An isolated sheet of Sb2Te5 in C2/m, #12 (2-layer stack) was studied in r²SCAN+D3(BJ), where its cleaving energy equals 0.2 J m⁻².